Computed values

LAK on r²SCAN geometries gives SnO2 (P42/mnm) with Zr on 6.25% of the Sn sites (1.7×10²¹ cm⁻³) (periodic array of neutral dopants, at the undoped r2SCAN lattice, no spin-orbit coupling) (remark: not checked against measurements) a mean energy of the second-lowest Zr d level in the conduction band (above the valence band edge) of 5.61 eV, a bottom of the second-lowest Zr d level in the conduction band (above the valence band edge) of 5.10 eV, a top of the second-lowest Zr d level in the conduction band (above the valence band edge) of 5.85 eV, a filling of the second-lowest Zr d level in the conduction band of 0.0 % and a share on Zr of the second-lowest Zr d level in the conduction band of 63 %.
TASK on r²SCAN geometries predicts that SnO2:Zr (P42/mnm, 2.08% of Sn sites, [Zr] = 5.7×10²⁰ cm⁻³) (periodically doped with neutral impurities, r2SCAN cell parameters from before doping, excluding SOC) (remark: not checked against measurements) has a mean energy of the second-lowest Zr d level in the conduction band (above the valence band edge) of 6.22 eV, a bottom of the second-lowest Zr d level in the conduction band (above the valence band edge) of 5.76 eV, a top of the second-lowest Zr d level in the conduction band (above the valence band edge) of 6.41 eV, a filling of the second-lowest Zr d level in the conduction band of 0.0 % and a share on Zr of the second-lowest Zr d level in the conduction band of 56 %.